DFT results

- gaseous SiMe2I, name: iododimethylsilicon: ωB97M-V without VV10//ωB97X-D3(BJ) (remark: not checked against measurements) electronic contribution to the mean static polarizability 13.9 Å³
- gaseous FeCl2(CO)3, name: tricarbonyldichloroiron: ωB97M-V//ωB97X-D3(BJ) (remark: not checked against measurements; spin-contaminated) first VDE of the corresponding monoanion 3.55 eV
- bare NiO(100), etch step *Ni + *OH + HBr(g) → *Ni-Br + H2O(g) (HBr turning OH into H2O; once the site has reacted with 1 HBr), 1.38 nm² cell: r2SCAN+rVV10 (remark: not checked against measurements; includes a rearrangement after desorption; no Hubbard U) desorption energy of the product molecule -0.09 eV
- clean Mo(110), H2 adsorbed on a full inhibitor layer of methanethiol (bound by MeSH → CH3S* + ½ H2; 7.8 per nm²), A = 1.54 nm² per cell: transition-state theory on rev-vdW-DF2//r2SCAN+rVV10 (remark: r2SCAN+rVV10 missed its lab check on layers' densities and losses) base-10 logarithm of the rate constant for desorption of the intact molecule in s⁻¹ at 150 °C 12.0, base-10 logarithm of the rate constant for desorption of the intact molecule in s⁻¹ at 250 °C 11.9, base-10 logarithm of the rate constant for desorption of the intact molecule in s⁻¹ at 350 °C 11.8, base-10 logarithm of the rate constant for desorption of the intact molecule in s⁻¹ at 450 °C 11.8
- gas-phase Sb(SH)3 fragmentation yielding Sb(SH)2 and SH: ωB97M-V//ωB97X-D3(BJ) (remark: not checked against measurements) BDE at 0 K 2.51 eV
- one Rh atom on free-standing monolayer 1H-MoS2 with one S vacancy in the upper face, where it lands from above, in a periodic sheet of 80 atoms: r2SCAN+rVV10 HOMO level, with the atom-side vacuum level as zero -5.70 eV, absolute LUMO level on the vacuum scale, atom side -5.10 eV
- alpha-AlF3 (01-12), 6-fold coordinated site, ligand transfer F* + TiCl4 → Cl* + TiFCl3, which hands Cl to a top Al atom (originally bonded to 6 F), surface area of 1.92 nm² per cell: r2SCAN+rVV10 transition-state Bader charge of the reacting Al atom 2.65 e, transition-state Bader charge of the reacting F atom -0.64 e, transition-state Bader charge of the reacting Ti atom 2.13 e, transition-state Bader charge of the reacting Cl atom -0.79 e
- H-free amorphous silicon oxycarbide with 9 at.% C (Si42C10O64 model), one Cl2 molecule, one amorphous cell, at its Si9O9 ring bottleneck, nearest atom 2.43 Å from the center in the gas-free matrix, minimum penetrant–matrix distance Cl–O 2.63 Å: r2SCAN on r2SCAN+rVV10 geometries (remark: not checked against measurements; the glass is a bond-switching model; for the intact gas, which may also react with the glass) permeation barrier (highest point on the lowest-barrier path through the glass, relative to the free gas) 1.09 eV, activation energy for diffusion, from the most stable site to the top of the easiest path through the glass 1.33 eV
- MoO(NH)Cl2* → MoONCl2* + H* on the Mo/N-terminated β-Mo2N(001) surface: harmonic transition-state theory on optB88-vdW//rev-vdW-DF2 (remark: the same calculation in rev-vdW-DF2 missed its lab check on barriers) log10(k1/s⁻¹), forward step, T = 200 °C 1.5, log10(k1/s⁻¹), forward step, T = 300 °C 3.5, log10(k1/s⁻¹), forward step, T = 400 °C 5.0, lg(k_rev/s⁻¹) at 300 °C, site-normalised, unit coverages 3.4
- (10-10)-oriented 180° domain wall in Al0.833Mg0.083Ti0.083N with the wurtzite structure, IDB* boundary (zigzag), random-alloy model with 216 sites, one configuration only: r2SCAN+rVV10 (remark: not checked against measurements; the path didn't fully converge) average domain wall migration barrier per unit area for a one-step advance of a flat wall 385 mJ/m²
- clean C(100)-(2×1) surface of diamond, with symmetric dimers, after uptake of 11.9 F atoms/nm², removal of one surface atom as CF2(g), surface area of 1.01 nm² per cell: HSE06//r2SCAN+rVV10 (remark: not checked against measurements; an upper bound; r2SCAN+rVV10's magnetism here may be an artefact) energy required for removal at the least strongly held site found, any ligands being taken from the surface 7.71 eV
- clean W(110), MoOCl4 adsorbed on a full inhibitor layer of acetic acid (bound by AcOH → C2H3O2* + ½ H2; 7.4 per nm²), less one molecule per cell,, 1.48 nm² periodic slab, gas held at 10 Pa: transition-state theory on r2SCAN+rVV10 (remark: not checked against measurements; each molecule is taken to wait as the bound ion; the adsorbed precursor is ionized, so this holds only at about one per cell; with estimated vibrations) log₁₀ of the equilibrium fractional surface coverage of the undissociated molecule at 400 °C, reactions excluded 0.0
- amorphous MoO3 with 4.1 OH/nm² (model of the native oxide on Mo), methoxo(methyl)bis(methylcyclopentadienyl)hafnium adsorbed, A = 1.46 nm² per cell: r2SCAN+rVV10 (remark: a lower, reacted state exists; an electron probably moves on adsorption; one patch of a glass that a learned potential made) closest approach of the molecule's H to any surface O atom 2.40 Å, net Bader charge on the adsorbed molecule 0.38 e
- a-InGaZnO4 obtained at a quenching rate of 3 K ps⁻¹, O atom (bonded to 1 In and 3 Zn; to 2 In and 1 Zn without the defect; 2.15 Å from the defect) at an O vacancy holding one H (charge -1; as H on metal; the missing O was bonded to 2 In and 1 Zn; nearest metals Zn at 1.4 Å, Ga at 1.5 Å, In at 2.4 Å, Zn at 2.9 Å and Zn at 3.5 Å): LAK on r2SCAN geometries (remark: such values missed their lab check; a learned potential made the glass; metals trap two of the electrons, and in HSE06 such forms are almost never as stable as charge +1) ¹⁷O quadrupolar coupling constant C_Q -4.82 MHz
- hydroxyl-terminated wurtzite ZnO(0001) with bridging OH at a surface density of 5.6 nm⁻², surface Zn atom (bonded to 4 O; 1.2 Å below the adsorbate-free surface's top heavy atom; one of 3 alike) beside the adsorbed product of the step O-H* + GaMe3 → O-GaMe2* + CH4, adsorbate coverage of 0.92 per nm²: PBEsol ΔSCF on r2SCAN+rVV10 geometries (remark: its lab check passed, but had no case like this; the slab has an unscreened polarization field; the slab's own field lowers the top's lines by roughly 0.2 eV against the substrate's; the product may have lower forms) zinc 2p3/2 core-electron binding energy shift (ΔCEBE) from the same level in the substrate 0.50 eV
- a-InGaZnO (In:Ga:Zn = 2:3:1), Ga atom (bonded to 5 O at 1.89 to 2.03 Å), undefected host, quenched structure no. 2: r²SCAN (remark: such values missed their lab check; a learned potential made the glass; the sign means little, as η is near 1) C_Q(⁷¹Ga) 13.2 MHz, quadrupole asymmetry parameter η 0.97
- hydrolytic cleavage of the silicon–oxygen bond of the low-k organosilicate model compound Si(CH3)2F-OSiH3 by H3O⁺ in aqueous acid, 3 added explicit waters, c(etchant) = 1 mol/L, along the associative path: r2SCAN-D4/SMD//B3LYP-D4 (remark: this method missed its lab check; probably too high, as the hydronium must stay beside the bond) G_rel of the reactant complex (RC) at 25 °C, with the infinitely separated reactants set to zero 31.5 kJ mol⁻¹, free energy of TS1 with respect to the isolated reactants at 25 °C (Si–O formation with 2 H transfers) 95.4 kJ mol⁻¹, G_rel of the product complex (25 °C, reference: infinitely separated reactants) 48.6 kJ mol⁻¹
- amorphous In-Ga-Zn oxide (In:Ga:Zn = 1:1:4), O atom (bonded to 1 In, 1 Ga and 2 Zn at 1.87 to 2.32 Å), defect-free, quenched sample 1: r²SCAN (remark: such values missed their lab check; a learned potential made the glass) ¹⁷O quadrupolar coupling constant C_Q 1.64 MHz, quadrupole asymmetry parameter η 0.59
- 4H-SiC (P63mc), Al migration by the interstitial mechanism, path: the lowest for long-range travel within one plane, charge +3: GGA-PBEsol (remark: not checked against measurements) diffusion energy barrier 2.25 eV, pressure derivative of the migration barrier, dE_m/dP 1.4 Å³, rate of change of the diffusion barrier with equibiaxial tensile strain in the (001) plane 72 meV/%, lower limit over orientations of the slope of hopping barrier versus tensile strain, uniaxial loading along [100] 0 meV/%, maximum strain derivative of the migration barrier over orientations, uniaxial stress along [100] (tensile strain positive) 61 meV/%
- hydroxylated m-ZrO2(-111) with 4.5 bridging OH/nm², bis(ethylcyclopentadienyl)ruthenium adsorbed on a full inhibitor layer of aniline (bound by aniline + OH* → C6H6N* + H2O; 2.3 per nm²), less one molecule per cell,, A = 1.33 nm² per cell: r2SCAN+rVV10 (remark: not checked against measurements) molecular adsorption energy, E(surface + molecule) − E(surface) − E(molecule) -1.20 eV
- germanium vacancy close to the interface between SiO2 and Si0.75Ge0.25(001) strained to the Si lattice constant, 7.7 Å deep in Si0.75Ge0.25 from interface 1, site coordinated by 1 Ge and 3 Si: TASK (remark: one site in one model; shallow levels aren't counted) stable defect charge at EF − EV = 0, with EV that of Si0.75Ge0.25 0.00 e, stable charge state at the CBM of Si0.75Ge0.25 -2 e
- the Si vacancy on Si-terminated ThSi2-type LaSi2(112), ideal cut, lowest-energy termination: r²SCAN (remark: not checked against measurements; a lower path may exist; this ideal face wouldn't be stable in equilibrium) hop-rate prefactor along [-110] (Vineyard, harmonic approximation) 55 THz, magnitude of the imaginary mode frequency at the saddle point for the hop along [-110] 4.4 THz
- the gas-phase dissociative ionization e⁻ + Ga(NHMe) → Ga + NHMe⁺ (rearranged) + 2 e⁻: PBE0-D3(BJ)//ωB97X-D3(BJ) (remark: not checked against measurements) thermochemical threshold Eth(0 K) 9.33 eV
- gaseous Mo(NtBu)2Br2, name: dibromobis(tert-butylimido)molybdenum: ωB97M-V//ωB97X-D3(BJ) E(cation, optimized) − E(cation, neutral geometry) -0.60 eV, energy change of the anion on relaxation from the neutral geometry -0.58 eV